{"compound": "a-MgSiO3", "system": "one H2O molecule", "method": "r2SCAN on r2SCAN+rVV10 geometries", "remark": "not checked against measurements; a learned potential made the glass; for the intact gas, which may also react with the glass; in some cells a lower path may be missing, or one of the path's saddles is unconfirmed, so the barrier may be too low, or the gas reacts beyond the saddle, or the top is approximate, as no saddle converged", "median permeation barrier over 5 cells (highest point on the lowest-barrier path through the glass, relative to the free gas) [eV]": 1.44, "migration barrier from the lowest-energy site to the highest saddle point on the most favorable path through the glass, median across 5 simulation cells [eV]": 2.58}
{"compound": "a-GeO2", "system": "one N2 molecule, at one cell's bottleneck, in a ring of 7 Ge and 7 O atoms, centred 2.2 Å from the nearest atom of the undisturbed glass, closest contact N to O 2.55 Å", "method": "r2SCAN on r2SCAN+rVV10 geometries", "remark": "not checked against measurements; a learned potential made the glass", "ETS − E_gas for permeation (TS: highest point of the easiest path through the glass, gas: free-gas reference state) [eV]": 0.91, "diffusion activation energy ED (maximum along the most favourable pathway through the glass, measured from the most stable site) [eV]": 0.93}
{"compound": "amorphous LaAlO3", "system": "one Ar atom", "method": "PBE0-D3(BJ) on r2SCAN+rVV10 geometries", "remark": "not checked against measurements; a learned potential made the glass; in some cells one of the path's saddles is unconfirmed, so the barrier may be too low", "median permeation barrier over 5 cells (highest point on the lowest-barrier path through the glass, relative to the free gas) [eV]": 3.37}
{"compound": "amorphous GeSe2", "system": "one Kr atom, at one cell's bottleneck, centred 2.32 Å from the nearest atom of the undisturbed glass, closest contact Kr to Se 3.37 Å", "method": "r2SCAN on r2SCAN+rVV10 geometries", "remark": "not checked against measurements; a learned potential made the glass", "ETS − E_gas for permeation (TS: highest point of the easiest path through the glass, gas: free-gas reference state) [eV]": 1.03, "diffusion activation energy ED (maximum along the most favourable pathway through the glass, measured from the most stable site) [eV]": 1.08}
{"compound": "a-Ta3N5", "system": "one He atom, at one cell's bottleneck, in a ring of 4 Ta and 4 N atoms, centred 1.82 Å from the nearest atom of the undisturbed glass, closest contact He to N 2.04 Å", "method": "r2SCAN on r2SCAN+rVV10 geometries", "remark": "not checked against measurements; a learned potential made the glass", "ETS − E_gas for permeation (TS: highest point of the easiest path through the glass, gas: free-gas reference state) [eV]": 1.81, "diffusion activation energy ED (maximum along the most favourable pathway through the glass, measured from the most stable site) [eV]": 1.51}
{"compound": "amorphous Al3O3N", "system": "one Ne atom, at one cell's bottleneck, in a ring of 5 Al, 1 N and 4 O atoms, centred 1.07 Å from the nearest atom of the undisturbed glass, closest contact Ne to Al 2.10 Å", "method": "PBE0-D3(BJ) on r2SCAN+rVV10 geometries", "remark": "not checked against measurements; a learned potential made the glass; bonds of the glass change", "ETS − E_gas for permeation (TS: highest point of the easiest path through the glass, gas: free-gas reference state) [eV]": 3.13, "diffusion activation energy ED (maximum along the most favourable pathway through the glass, measured from the most stable site) [eV]": 2.36}
{"compound": "amorphous Y2Si2O7", "system": "one triplet O2 molecule, at one cell's bottleneck, in a ring of 2 Y, 3 Si and 5 O atoms, centred 1.61 Å from the nearest atom of the undisturbed glass, closest contact O to O 2.32 Å", "method": "r2SCAN+rVV10", "remark": "not checked against measurements; a learned potential made the glass; bonds of the glass change; the search can miss sites where the gas takes an electron or reacts; a lower path may be missing", "ETS − E_gas for permeation (TS: highest point of the easiest path through the glass, gas: free-gas reference state) [eV]": 3.07, "diffusion activation energy ED (maximum along the most favourable pathway through the glass, measured from the most stable site) [eV]": 3.07, "ZPE correction to the permeation barrier [eV]": 0.06}
{"compound": "a-SnO2", "system": "one Kr atom, one amorphous cell, at the diffusion path's bottleneck, nearest atom 1.55 Å from its center in the gas-free matrix, minimum penetrant–matrix distance Kr–O 2.51 Å", "method": "r2SCAN+rVV10", "remark": "not checked against measurements; a learned potential made the glass; bonds of the glass change; what the saddle joins is unconfirmed; one of the path's saddles is unconfirmed, so the barrier may be too low; a lower path may be missing; the top is approximate, as no saddle converged", "ETS − E_gas for permeation (TS: highest point of the easiest path through the glass, gas: free-gas reference state) [eV]": 6.61, "diffusion activation energy ED (maximum along the most favourable pathway through the glass, measured from the most stable site) [eV]": 3.55, "ZPE correction to the permeation barrier [eV]": 0.03}
{"compound": "a-Hf2Si2O5N2", "system": "one He atom, at one cell's bottleneck, in a ring of 2 Hf, 2 Si, 2 N and 2 O atoms, centred 1.84 Å from the nearest atom of the undisturbed glass, closest contact He to O 2.06 Å", "method": "PBE0-D3(BJ) on r2SCAN+rVV10 geometries", "remark": "not checked against measurements; a learned potential made the glass", "ETS − E_gas for permeation (TS: highest point of the easiest path through the glass, gas: free-gas reference state) [eV]": 1.65}
{"compound": "a-TiSi2O6", "system": "one NO molecule, at one cell's bottleneck, in a ring of 7 Si and 7 O atoms, centred 1.76 Å from the nearest atom of the undisturbed glass, closest contact N to O 2.48 Å", "method": "PBE0-D3(BJ) on r2SCAN+rVV10 geometries", "remark": "not checked against measurements; a learned potential made the glass; the search can miss sites where the gas takes an electron or reacts", "ETS − E_gas for permeation (TS: highest point of the easiest path through the glass, gas: free-gas reference state) [eV]": 0.82, "diffusion activation energy ED (maximum along the most favourable pathway through the glass, measured from the most stable site) [eV]": 1.25}
{"compound": "a-Y2O3", "system": "one N2 molecule, at one cell's bottleneck, in a ring of 4 Y and 4 O atoms, centred 1.4 Å from the nearest atom of the undisturbed glass, closest contact N to O 2.30 Å", "method": "rev-vdW-DF2 on r2SCAN+rVV10 geometries", "remark": "not checked against measurements; a learned potential made the glass; bonds of the glass change; one of the path's saddles is unconfirmed, so the barrier may be too low; a lower path may be missing", "ETS − E_gas for permeation (TS: highest point of the easiest path through the glass, gas: free-gas reference state) [eV]": 3.33, "diffusion activation energy ED (maximum along the most favourable pathway through the glass, measured from the most stable site) [eV]": 2.99}
{"compound": "organosilicate glass (SiCOH) with CH3/Si = 1/3 (Si30C10O55H30 model)", "system": "one NH3 molecule, one amorphous cell, at the diffusion path's bottleneck, nearest atom 1.11 Å from its center in the gas-free matrix, minimum penetrant–matrix distance H–H 2.08 Å", "method": "PBE0-D3(BJ) on r2SCAN+rVV10 geometries", "remark": "not checked against measurements; the glass is a bond-switching model; a lower path may be missing; the top is approximate, as no saddle converged", "ETS − E_gas for permeation (TS: highest point of the easiest path through the glass, gas: free-gas reference state) [eV]": 0.32, "diffusion activation energy ED (maximum along the most favourable pathway through the glass, measured from the most stable site) [eV]": 0.82}